Simulation summary

Rb2SrCdP2 in P-4m2 was studied in hybrid DFT (HSE06), where its theoretical Eg (direct) equals 1.481 eV.

Within hybrid DFT (HSE06), Pb2CdSeO6 in Fm-3m, cubic is found to have a theoretical Eg (direct) of 2.349 eV.